{"formula": "elementary step Cu(C₂H₅)* → Cu(C₂H₄)* + H* on the Al/Cu-terminated η2-CuAl(001) surface, with cell axes ordered b < c < a", "xc": "harmonic transition-state theory on optB88-vdW//rev-vdW-DF2", "remark": "the same calculation in rev-vdW-DF2 missed its lab check on barriers; the barrier may be too low, as DFT didn't follow the whole path", "lg(k_fwd/s⁻¹) at 200 °C": 3.1, "lg(k_fwd/s⁻¹) at 300 °C": 4.8, "lg(k_fwd/s⁻¹) at 400 °C": 6.1, "base-10 logarithm of the per-site reverse rate constant in s⁻¹ at 300 °C and unit coverages": 7.0}
{"formula": "interstitial C near the interface of nitrided SiO2 on the polar faces of 4H-SiC", "case": "5.4 Å into the 4H-SiC from interface 2, the C face, (000-1), of 4H-SiC against nitrided SiO2, bonded to 1 C + 2 Si at charge +2, bonded to 4 Si at charge -2", "xc": "HISS", "remark": "one site in one model; the same calculation in HSE06 missed its lab check", "defect level (+2/+1) above EV of 4H-SiC [eV]": 0.88, "defect level (+1/0) above EV of 4H-SiC [eV]": 1.66, "defect level (0/-1) above EV of 4H-SiC [eV]": 3.17}
{"formula": "amorphous InGaZnO_x (In/Ga/Zn molar ratio 10/1/1)", "case": "Zn atom (bonded to 4 O; 3.75 Å from the defect) at interstitial H (charge -1; as H on metal; nearest metals Zn at 1.8 Å, In at 1.9 Å, In at 2.9 Å, In at 3.3 Å and In at 3.4 Å)", "xc": "LAK on r²SCAN geometries", "remark": "such values missed their lab check; a learned potential made the glass; the structure isn't a minimum in HSE06; usually not the lowest form at this charge", "⁶⁷Zn quadrupole coupling constant (C_Q) [MHz]": -20.0}
{"formula": "amorphous Ga2O3", "case": "Ga atom (bonded to 4 O at 1.80 to 1.86 Å), defect-free, quenched sample 5", "xc": "HSE06 on r²SCAN geometries", "remark": "such values missed their lab check; a learned potential made the glass", "nuclear quadrupole coupling constant C_Q of ⁷¹Ga [MHz]": 13.4}
{"formula": "polar orthorhombic (Pca21) HfO2 with Sr on 3.12% of the cation sites, compensating vacancies on 1.56% of the O sites and uncompensated vacancies on 1.56% of the O sites", "case": "stress-free, one quasi-random Hf31SrO62 cell, single domain, axis 1 the long one and 3 along the polarization as counted from fluorite", "xc": "DFT-HSE06", "remark": "not checked against measurements", "C44 [GPa]": 93, "C55 [GPa]": 81, "C66 [GPa]": 119}
{"formula": "gas-phase ion-pair formation e⁻ + BMe2Ph → BMe2⁺ + Ph⁻ + e⁻", "xc": "B2GP-PLYP-D3(BJ)//ωB97X-D3(BJ)", "remark": "not checked against measurements", "thermodynamic threshold energy at 0 K [eV]": 9.91}
{"formula": "CH₃/Ir(100) adsorption system", "xc": "detailed balance with unit sticking on r²SCAN+rVV10//rev-vdW-DF2", "remark": "the same calculation in rev-vdW-DF2 missed its lab check on binding energies", "log10(kd/s⁻¹) for desorption at 200 °C": -7.8, "log10(kd/s⁻¹) for desorption at 300 °C": -3.6, "log10(kd/s⁻¹) for desorption at 400 °C": -0.6}
{"formula": "layer of (001)-oriented m-HfO₂ with an amorphous SiO₂ underlayer", "case": "O atom (bonded to 2 Hf at 1.90 to 1.94 Å with an angle of 137°; 2.7 Å from the defect's centre; 0.9 Å into the monoclinic HfO2 from the interface) at an O vacancy (charge 0; 3.5 Å into the monoclinic HfO2 from the interface) in a stack", "xc": "r²SCAN ΔSCF on HSE06 geometries", "remark": "atoms' shifts narrowly missed their lab check; one small model of the interface", "O 1s core-electron binding energy (CEBE) minus its mean inside the monoclinic HfO₂ without the defect [eV]": -0.47}
{"formula": "tetragonal GeO₂", "case": "fluorine–vacancy complex (F_O–V_O), charge 0, spin 1/2, about C2v symmetry, nucleus: O with 3 Ge at 1.84 to 1.99 Å, 1.99 Å from the atom with the most spin, mean of 4 alike", "xc": "DD-PBE0 on HSE06 geometries", "isotropic hyperfine interaction with the oxygen-17 nucleus [MHz]": -70.2, "A_dip(¹⁷O) (A∥ = A_iso + 2A_dip) [MHz]": -7.43, "¹⁷O NQCC [MHz]": 7.49, "N↑ − N↓ in the atom's Voronoi cell [electrons]": 0.048}
{"formula": "P-4m2 phase of Si₃Ge with gallium substituted for 0.521% of its silicon atoms (1.9×10²⁰ dopants per cm³)", "case": "ordered alloy, periodic neutral dopants, 2Si+2Ge neighbor site, undoped r2SCAN lattice parameters, site sym. mm2, w/o SOC", "xc": "TASK on r²SCAN geometries", "remark": "not checked against measurements; another form is close in energy, and other methods may prefer it", "separation above the conduction band edge of the valley at 0.33 of the way from Γ to Z, undoped host [eV]": 0.254, "doping-induced change in the energy of the conduction valley at 0.33 of the way along Γ→Z relative to the CBM [eV]": 0.000}
{"formula": "elementary step MoF₆* → MoF₅* + F* on CH₃-covered Mo(110) with 3.6 preadsorbed CH₃ per nm²", "case": "in-plane cell area 1.12 nm²", "xc": "r²SCAN+rVV10//rev-vdW-DF2", "remark": "the same calculation in rev-vdW-DF2 missed its lab check on clean surfaces' barriers; it may split as it lands; the saddle is mainly another motion than the bond's breaking; further bonds break past the saddle", "forward barrier Ea,fwd, referenced to the adsorbed reactant [eV]": 0.55}
{"formula": "bare AlN(10-10)", "case": "C atom (bonded to 3 H and Si; one of 6 alike) of intact adsorbed SiMe3(NHSiMe3), coverage 0.59 per nm²", "xc": "r²SCAN+rVV10", "remark": "at best metastable, as a reacted form is lower", "r(C-H) [angstrom]": 1.09, "r(C-Si) [angstrom]": 1.87, "height above the topmost non-hydrogen atom of the adsorbate-free surface [angstrom]": 4.5}